DFT results

We ran RPBE on r2SCAN+rVV10 geometries on (001)-oriented polar orthorhombic HfO2 (space group Pca2_1) between short-circuited (110)-oriented tungsten electrodes (8 cation planes thick, bcc W strained to fit the film, abrupt single-domain model, polarization counted from cubic fluorite, with 1/2 H added for each outermost cation at its top interface, polarized away from the top interface) (remark: not checked against measurements; includes any change in the interface's reconstruction) and found that its energy of H addition to the stoichiometric interface, relative to H2 at 0 K, uncorrected is -0.27 eV per H added.
When (001)-oriented polar orthorhombic ZrO2 (space group Pca2_1) between short-circuited (110)-oriented molybdenum electrodes (8 cation planes thick, bcc Mo strained to fit the film, abrupt single-domain model, polarization counted from cubic fluorite, with 1/2 H added for each outermost cation at its top interface, polarized away from the top interface) is calculated with PBEsol with a finer k-mesh on r2SCAN+rVV10 geometries (remark: not checked against measurements; includes any change in the interface's reconstruction), the energy of H addition to the stoichiometric interface, relative to H2 at 0 K, uncorrected is -0.49 eV per H added.